First-principles data

diamond cubic Si in Fd-3m, diffusion of interstitial Co, path: the lowest for long-range travel, charge +1 by GGA-PBEsol (remark: the same calculation in r2SCAN missed its lab check) => volume of migration, defined as +∂Em/∂p 1.5 Å^3, lowest slope of migration energy vs. tensile biaxial strain in the (001) plane among hop orientations -10 meV/%, rate of change of the diffusion barrier with equibiaxial tensile strain in the (001) plane, highest value over orientations -10 meV/%, lowest (signed) strain coefficient of the migration energy among orientations, under uniaxial tension along [110] -31 meV/%, maximum strain derivative of the migration barrier over orientations, uniaxial stress along [110] (tensile strain positive) 4 meV/%
polar orthorhombic (Pca21) ZrO2 with Sm on 18.8% of the cation sites and compensating vacancies on 4.69% of the O sites, stress-free, one quasi-random Zr26Sm6O61 cell, single domain, axis 1 the long one and 3 along the polarization as counted from fluorite by GGA-PBEsol (remark: not checked against measurements; the polar phase is strongly distorted) => elastic modulus C11 297 GPa, elastic modulus C22 357 GPa, elastic modulus C33 348 GPa, elastic modulus C23 128 GPa, elastic modulus C13 94 GPa, elastic modulus C12 121 GPa
Y-substituted m-phase ZrO2 (P21/c) with an Y cation fraction of 6.25% and a compensating O-vacancy fraction of 1.56%, coherent with the (001) plane of the polar phase at +2% biaxial strain, in its own most stable orientation, one SQS supercell (Zr30Y2O63) by r²SCAN+rVV10 => Bader charge of Y (average) 2.25 e, Bader charge of Zr (average) 2.68 e, Bader charge of O (average) -1.35 e
amorphous In-Ga oxide (In:Ga = 3:1), O atom (bonded to 4 In; 2.90 Å from the defect) at an O vacancy holding one H (charge +1; as H on metal; the missing O was bonded to 3 In; nearest metals In at 2.0 Å, In at 2.1 Å, In at 2.2 Å, In at 3.7 Å and In at 3.7 Å) by LAK on r²SCAN geometries (remark: such values missed their lab check; a learned potential made the glass) => ¹⁷O quadrupolar coupling constant C_Q 3.33 MHz
Mg and Mo co-doped wurtzite AlN (25% and 8.33% of cation sites, respectively), cell relaxed to zero stress, single Al32Mg12Mo4N48 SQS, all units switched together via the layered hexagonal phase by GGA-PBEsol (remark: not checked against measurements; an electronic state is unsure; a structure wasn't relaxed in its final electronic state; sensitive to the k-mesh or electronic state) => ΔEsw (switching barrier) 80.2 meV per formula unit, E_reversed − E_initial (dopants fixed in place) 22.2 meV per formula unit
O vacancy near the interface of amorphous Al2O3 on cubic bixbyite In2O3(001), 1.2 Å into the amorphous Al2O3 from interface 1, total charge +1, reaction: H in the O vacancy → the vacancy + H on a nearby anion by r²SCAN + transition-state theory with a kT/h prefactor (remark: one path at one site in one model; may include a change elsewhere in the stack; not checked against measurements) => log10 of the zero-point-energy-corrected forward reaction frequency in Hz (s⁻¹) at 125 °C -6.4, log10 of the zero-point-energy-corrected forward reaction frequency in Hz (s⁻¹) at 400 °C 1.7, log10(k_rev/s⁻¹) with zero-point energy correction at 125 °C 9.0, log10(k_rev/s⁻¹) with zero-point energy correction at 400 °C 10.8
gas-phase reaction Zr(NMe2)4(py) → Zr(NMe2)4 + pyridine, py: pyridine by a collision-limit estimate on PBE0-D3(BJ) (remark: not checked against measurements; at the collision or kT/h limit) => log10 of the upper-bound first-order rate constant (s⁻¹) in the high-pressure limit at 200 °C 13.0
e + SiCl(NH3) → Cl + Si(NH3)+ + 2e (dissociative ionization, gas phase) by r²SCAN-D4//ωB97X-D3(BJ) (remark: not checked against measurements) => thermodynamic threshold energy at 0 K 10.91 eV
CH3C(CH2)(O)C(CH)CH2 adsorbed on Ru(10-11) by rev-vdW-DF2 (remark: this method missed its lab check) => formation energy w.r.t. CH4(g) + H2O(g) + H2(g) 4.08 eV
a free-standing (-101) film of 8 cation layers cut from monoclinic (P21/c) Hf0.5Zr0.5O2, Hf and Zr in alternate planes, at -1.5% biaxial strain, bare by r²SCAN+rVV10 (remark: not checked against measurements) => average metal–oxygen bond distance for surface O bonded to 2 cations 2.02 Å, Bader partial charge averaged over surface oxygen atoms bridging 2 cations -1.25 e, average metal–oxygen bond distance for surface O bonded to 3 cations 2.10 Å, Bader partial charge averaged over surface oxygen atoms bridging 3 cations -1.31 e
amorphous Al2O3 film with TaN(001) top and bottom electrodes and 4.8 × 10¹⁴ cm⁻² of extra oxygen, Ta atom (bonded to 6 N at 2.17 to 2.27 Å and 1 Ta at 2.71 Å; 2.3 Å into the electrode from the electrode's outer plane) in a stack by LAK ΔSCF on r²SCAN geometries (remark: atoms' shifts narrowly missed their lab check; one small model of the interface; the stack has a lower, rebuilt form) => ΔBE (Ta 4f, Fermi-referenced solid minus vacuum-referenced TaF5 gas) -12.00 eV, EB(Ta 4f) − mean EB(Ta 4f, electrode interior) -0.36 eV
interstitially O-doped (011) twin boundary in MnP-type NiSi, GB solute coverage = 1.51 atoms nm⁻² by PBEsol + Landauer transport (remark: the same calculation in r2SCAN missed its lab check on pure metals' clean boundaries; may not be converged) => solute contribution to the specific grain boundary resistance -0.12 fΩ m², resistance-area product 1.66 fΩ m², mean electron reflection probability 48.7 %, areal Landauer conductance 0.2927 ×10¹⁵ S/m²
low-density a-InGaZnO4 (ρ = 5.24 g/cm³), Zn atom (neighbours O at 1.84, 1.90 and 1.96 Å; nearest metal In at 2.83 Å; 2.94 Å from the defect) at an O vacancy (charge +2; the missing O was bonded to 1 In, 1 Ga and 1 Zn; nearest metals In at 2.6 Å, Zn at 2.9 Å and Zn at 3.4 Å) by r2SCAN meta-GGA (remark: not checked against measurements; a learned potential made the glass; includes a lasting rearrangement of the glass; without the cell's charged background, about 0.2 eV higher per unit of positive charge; with the core hole its sign may differ) => Zn 1s binding energy shift without final-state effects, relative to the Zn average in the defect-free film 0.92 eV, initial-state zinc 1s core-electron binding energy minus that of the same atom without the defect 0.94 eV
Ru(acac)3 adsorbed on β-Si3N4(0001) with 6.0 NH2 and 6.0 NH per nm², intact molecule, surface coverage 0.67 nm^-2 by r²SCAN+rVV10 => adsorption-induced deformation energy of the surface 0.02 eV, adsorbate preparation energy 0.06 eV, E_int between the deformed adsorbate and surface -1.06 eV, nonlocal vdW term of the adsorption energy -0.63 eV
amorphous Al2O3, one Ne atom, at one cell's bottleneck, in a ring of 5 Al and 5 O atoms, centred 1.81 Å from the nearest atom of the undisturbed glass, closest contact Ne to O 2.13 Å by rev-vdW-DF2 on r²SCAN+rVV10 geometries (remark: not checked against measurements; a learned potential made the glass; bonds of the glass change) => activation energy of permeability (peak of the lowest-barrier path across the glass, gas-phase reference) 3.03 eV, diffusion barrier (highest point on the lowest-barrier path through the glass, relative to the lowest-energy site) 2.43 eV
surface reaction SiH3Br_ads → SiH2Br_ads + H_ads on single-crystal W(110) by RPBE//rev-vdW-DF2 (remark: it probably has a faster way to split) => Ea from the adsorbed reactant 0.02 eV, saddle-point energy with respect to the gaseous reactant -2.07 eV
solid Ta(acac)(OMe)4, orthorhombic molecular crystal in Pbca with 8 formula units in the unit cell by PBE0-D4//rev-vdW-DF2 (remark: the same calculation in rev-vdW-DF2 missed its lab check on differences between like compounds) => vibrationless sublimation energy Δ_subE at 0 K 108.8 kJ mol⁻¹, ΔH_subl at 298 K (est., static energy less 2RT) 103.9 kJ mol⁻¹, D4 dispersion contribution to the static sublimation energy 104.4 kJ mol⁻¹
monoclinic HfO2 in P21/c, N on O's site, on the O site with 3 Hf neighbours at a mean 2.08 Å, net spin 0 μB at charge +3 and 1 μB at charge +2, in a metastable form at charge +2 by DD-r²SCAN (remark: one charge is never the lowest (negative U); a lower electronic state was found; such values missed their lab check) => vertical transition energy for radiative electron capture, initial charge state +3 0.66 eV
hydroxylated (0001) surface of α-quartz SiO2 (geminal silanols, 9.7 OH/nm²), ordered monolayer of the aminosilane C6H17NSi (O-H* + R-SiMe2(NMe2) → O-SiMe2R* + HNMe2, R = ethyl), surface density 2.44 molecules per nm², 2 in each cell by r²SCAN+rVV10 on rev-vdW-DF2 geometries (remark: not checked against measurements) => SAM formation energy per molecule vs the unfunctionalized surface and gas-phase precursor (negative if exothermic) -0.81 eV
dissociation of adsorbed RhCl(CO)2 to adsorbed RhCl(CO) and CO on the Rh(111) surface with NH preadsorbed at a coverage of 6.0 nm⁻², 1.01 nm² of surface per periodic cell by harmonic transition-state theory on r²SCAN+rVV10//rev-vdW-DF2 (remark: the same calculation in rev-vdW-DF2 missed its lab check on clean surfaces' barriers; the layer rearranges into a higher form than its reference, and a lower one may exist; the slab's lower magnetic state isn't used; may be too fast, as any rise to the separated fragments isn't counted) => log10 of the rate constant of the forward reaction in s⁻¹ at 200 °C 8.5, log10 of the rate constant of the forward reaction in s⁻¹ at 300 °C 9.3, log10 of the rate constant of the forward reaction in s⁻¹ at 400 °C 9.8, log10 of the unblocked reaction probability per gas-surface encounter at 300 °C (no blocking by the layer) 0.0
polar orthorhombic ZrO2, Mo interstitial defect (Mo_i) by r2SCAN meta-GGA (remark: this charge state isn't settled) => shortest Mo–O bond length, q = +6 1.84 Å, shortest Mo–O bond length, q = +5 1.85 Å, shortest Mo–O bond length, q = +4 1.93 Å, shortest Mo–O bond length, q = +3 2.01 Å, shortest Mo–O bond length, q = +2 2.04 Å, shortest Mo–O bond length, q = +1 2.08 Å
MoSi2 in I4/mmm, free-standing 0.58 nm diameter [110] nanowire, 9 atoms per repeat, as Mo3Si6, 300 K, current along the wire by RPBE on rescaled r²SCAN geometries (remark: not checked against measurements; partly reconstructed from the ideal cut) => ballistic conductance Gb with EF shifted by -0.2 eV 2.22 G₀, ballistic conductance Gb with EF shifted by -0.1 eV 0.799 G₀, ballistic conductance Gb with EF shifted by +0.1 eV 0.818 G₀, ballistic conductance Gb with EF shifted by +0.2 eV 1.98 G₀
B4 ZnO, Cu-on-Zn substitution (Cu_Zn), charge +1, spin 1, about C1 symmetry, nucleus: Cu with 4 O at 1.88 to 1.91 Å, part of the defect and with the most spin by PBEsol on HSE06 geometries => Voronoi spin population of the atom 0.787 electrons
isolated S⁰–As⁰ atom pair, lowest state found, E(AB) − E(A) − E(B) by scalar-relativistic PBE0 (remark: not checked against measurements) => potential energy of interaction with the atoms 1.8 Å apart -3.056 eV, potential energy of interaction with the atoms 2 Å apart -3.924 eV
GaAs(110) surface carrying 5.9 adsorbed chlorine atoms per nm², with no adsorbates beforehand, reaction Cl(g) → Cl(surface), simulation cell with a 1.35 nm² cross-section parallel to the surface by r²SCAN+rVV10 (remark: this method missed its lab check on metals; a rebuilt layer, which a real surface needn't reach) => coverage-averaged reaction energy, 0 → this coverage -3.32 eV
amorphous indium gallium zinc oxide with an atomic ratio of In:Ga:Zn = 1:1:4, O atom (neighbours Ga at 1.84 Å (which has 3 O), Zn at 1.96 Å (4 O), In at 2.07 Å (6 O); 3.0 Å from the defect) at an O vacancy (charge 0; the missing O was bonded to 1 Ga and 2 Zn; nearest metals Zn at 1.5 Å, Ga at 1.6 Å, Zn at 1.8 Å, Zn at 3.4 Å and In at 3.6 Å) by r2SCAN meta-GGA (remark: such values missed their lab check; a learned potential made the glass) => ¹⁷O quadrupolar coupling constant C_Q 5.45 MHz, ηQ 0.50
Gd-doped polar orthorhombic Hf0.5Zr0.5O2 (Pca2₁) with Gd on 6.25% of cation sites and charge-compensating vacancies on 1.56% of O sites, (111) film, -3% biaxial strain, Hf15Zr15Gd2O63 SQS cell, single domain, axis 1 = long axis, axis 3 ∥ P (fluorite reference) by r2SCAN meta-GGA (remark: not checked against measurements) => elastic modulus C44 83 GPa, elastic modulus C55 75 GPa, elastic modulus C66 115 GPa
Ca-substituted perovskite SrTiO3 (4 Ca on Sr sites per 8 formula units), +2% biaxially strained (110) film modeled by one SQS, P1 space group, pseudocubic axes chosen so that a ≤ b by r²SCAN+rVV10 (remark: not checked against measurements; the perovskite cell's tilts and polarity may come from its cation order; for one orientation of the dopants) => average M–X–M angle between connected octahedra 161.1 °, maximum lattice angle deviation from 90° 1.8 °
polar dissociation of an isolated CF3SH molecule by electron impact to isomerized CF3S⁺ and H⁻, parent molecule: trifluoromethanethiol by ωB97M-V//ωB97X-D3(BJ) (remark: not checked against measurements) => thermodynamic threshold energy at 0 K 12.39 eV
clean (110) surface of AlAs, reaction Al(CH3)3(g) → Al(CH3)2* + CH3* (dissociative adsorption; Al(CH3)2 goes to the As atom and CH3 to the Al atom) at two bonded surface atoms (bare Al and bare As), cell cross-section 1.36 nm² parallel to the surface by rev-vdW-DF2//r²SCAN+rVV10 (remark: r2SCAN+rVV10 missed its lab check on barriers) => barrier height referenced to the adsorbed state 0.16 eV, TS energy vs. separated reactants -1.12 eV, reverse activation energy 0.27 eV, energetic span of the reaction path (largest rise from any state to a later one) 0.16 eV
amorphous indium gallium zinc oxide with an atomic ratio of In:Ga:Zn = 3:2:1, Ga atom (bonded to 4 O; 2.64 Å from the defect) at interstitial H (charge -1; as a hydroxyl; nearest metals Zn at 2.3 Å, In at 2.5 Å, Ga at 2.6 Å, In at 2.8 Å and In at 3.4 Å) by LAK on r²SCAN geometries (remark: such values missed their lab check; a learned potential made the glass; it may ionize in a larger cell; metals trap two of the electrons, and in HSE06 such forms are almost never as stable as charge +1) => ⁷¹Ga C_Q 8.2 MHz
Ta in place of one Si atom 0.4 Å below the Si-terminated TaSi2(10-12) surface by rev-vdW-DF2 (remark: this method missed its lab check on pure metals) => energy to replace one silicon atom with tantalum using the elemental solids as reservoirs 1.97 eV, segregation energy ΔE_seg referenced to a like site 4.2 Å beneath the surface (negative values favour this site) 0.16 eV